Computed values

Ge8SiC [Imm2], -2.4% biaxial strain in the (001) plane / r2SCAN+D3(BJ)-ATM / mean density of states in a window of roughly ±0.2 eV centred on E$_{F}$ 0.053 states/eV per atom
HgRb$_{4}$P$_{2}$ [R$\bar{3}$m] / r2SCAN+SOC / average volume per atom 40.1 Å^3/atom
Sc$_{2}$Sr$_{3}$O$_{7}$ [I4/mmm], on the lattice of Ba3Sc2O7 / DFT-HSE06 / mean density of states in a window of roughly ±0.4 eV centred on E$_{F}$ 0.733 states/eV per atom
A15 IrV$_{3}$ / WC / mean density of states in a window of roughly ±0.2 eV centred on E$_{F}$ 0.680 states/eV per atom
Bi$_{2}$SrSe$_{6}$ [P$\bar{3}$1m] / DFT-PBEsol / average volume per atom 30.6 Å^3/atom
La$_{6}$As$_{3}$P [Cm], +1.5% uniaxial strain along [100] / DFT-HSE06 / mean density of states in a window of roughly ±0.2 eV centred on E$_{F}$ 0.485 states/eV per atom / E$_{strained}$ − E$_{unstrained}$ 1.251 meV/atom / uniaxial stress (tension positive) 0.772 GPa
Pd$_{2}$YMg [Fm$\bar{3}$m] / PET-OMAD-S (machine-learned potential) / E$_{f}$ -0.80 eV per atom
In$_{3}$Zr$_{4}$ [P6/mmm] / MS0 / mean density of states in a window of roughly ±0.2 eV centred on E$_{F}$ 0.376 states/eV per atom
Mg2Cu3Sb [R-3m] / MACE-MPA-0 (machine-learned potential) / Voigt–Reuss–Hill shear modulus 32.76 GPa / Young's modulus E in the Hill approximation 86.34 GPa / second-order elastic constant C$_{11}$ 125.0 GPa / second-order elastic constant C$_{12}$ 49.45 GPa / second-order elastic constant C$_{13}$ 60.85 GPa / second-order elastic constant C$_{33}$ 119.0 GPa
HgMgO$_{2}$ [Pmmn] / DFT-HSE06 / calculated minimum direct band gap 0.912 eV
Ga$_{5}$As$_{4}$Sb [Imm2] / DFT-r2SCAN / average volume per atom 23.9 Å^3/atom
Al$_{2}$ZrBa$_{3}$O$_{9}$ [P$\bar{3}$m1] / optB88-vdW / average volume per atom 13.2 Å^3/atom
Co$_{3}$Ge [Pm$\bar{3}$m] / DFT (LDA) / net magnetic moment μ 0.29 μB per atom
AlB$_{3}$N$_{3}$As [Pm] / DFT-r2SCAN / average volume per atom 10.0 Å^3/atom
Al$_{4}$Ga$_{2}$N$_{5}$P [P3m1], +0.75% biaxial strain in the (11-20) plane / DFT-PBEsol (remark: without LO-TO splitting) / maximum zone-center phonon frequency (no LO-TO splitting) 771 1/cm
Zn$_{3}$Cd$_{3}$S$_{2}$Se$_{4}$ [P3m1] / Stillinger-Weber (force field) / Voigt–Reuss–Hill shear modulus 34.21 GPa / Young's modulus E in the Hill approximation 87.43 GPa / second-order elastic constant C$_{11}$ 115.9 GPa / second-order elastic constant C$_{12}$ 44.74 GPa / second-order elastic constant C$_{13}$ 38.50 GPa / second-order elastic constant C$_{33}$ 115.1 GPa
FeWV$_{2}$Ta$_{2}$ [P4mm] / LDA (VWN) / net magnetic moment μ 0.04 μB per atom
ThSrBr$_{6}$ [R$\bar{3}$], -1% biaxial strain in the (0001) plane / DFT-PBEsol (remark: without LO-TO splitting) / maximum zone-center phonon frequency (no LO-TO splitting) 187 1/cm
SnMnCu$_{2}$OSe$_{3}$ [Cm] / DFT-PBEsol / net magnetic moment μ 0.61 μB per atom
Co$_{4}$RhTa [F$\bar{4}$3m] / MACE-MPA-0 (machine-learned potential) / bulk modulus 240 GPa
TiPbSc$_{2}$O$_{6}$ [R3], +1.2% biaxial strain in the (0001) plane / DD-r2SCANH / calculated minimum direct band gap 4.438 eV
Mo$_{3}$WTe$_{8}$ [Imm2] / r2SCAN+rVV10 / unit-cell edge length a 3.544 Å / b-axis lattice constant 28.34 Å / lattice constant c 6.134 Å / D$_{calc}$ 8.044 g/cm^3 / mean NN distance 2.721 Å / shortest Mo–X distance (X in the first shell) 2.721 Å
HgFe$_{2}$Y$_{3}$ [P4/mmm] / DFT (LDA) (remark: not the ground state) / mean density of states in a window of roughly ±0.2 eV centred on E$_{F}$ 1.410 states/eV per atom / spin polarisation in the vicinity of the Fermi level -54.13 % / maximum local spin moment 1.338 μB
InScLiCa [F$\bar{4}$3m] / optB88-vdW / lowest optical phonon frequency at Γ (imaginary shown as negative) 128.0 1/cm
Ag$_{3}$CsSe$_{2}$ [P$\bar{3}$m1] / LDA (VWN) / harmonic average of the effective mass of holes over crystal directions 0.555 m_e
SnCoLa$_{2}$ [R3m] / PET-OMat-S (machine-learned potential) / lowest optical phonon frequency at Γ (imaginary shown as negative) 82.49 1/cm
GaMn [P2$_{1}$3], at 5 GPa / SOGGA / net magnetic moment μ 0.91 μB per atom
orthorhombic perovskite TiBaO$_{3}$, +1.5% shear strain between [010] and [001] / optPBE-vdW / calculated bandgap 2.17 eV [observed: unstrained TiBaO3 (tetragonal perovskite): band gap = 3.2 eV (approximate value)]
Ca$_{2}$AsPS$_{6}$ [R3] / SCAN (remark: doubtful: it includes the strain energy of another functional's geometry) / E$_{f}$ -1.10 eV per atom
Zr6PdIn [Pm-3] / DFT-r2SCAN / mean density of states in a window of roughly ±0.2 eV centred on E$_{F}$ 1.111 states/eV per atom
Tl$_{3}$LiFr$_{2}$Cl$_{6}$ [Amm2] / DFT-r2SCAN / D$_{calc}$ 4.740 g/cm^3 / mean NN distance 2.968 Å / unit-cell edge length a 6.481 Å / b-axis lattice constant 6.641 Å / lattice constant c 20.82 Å / avg. 1NN shell distance (Li site) 2.253 Å
Cu$_{2}$InSb [R$\bar{3}$m] / MS0 / mean density of states in a window of roughly ±0.2 eV centred on E$_{F}$ 0.366 states/eV per atom / Fermi velocity averaged over the Fermi surface 11.61 10⁵ m/s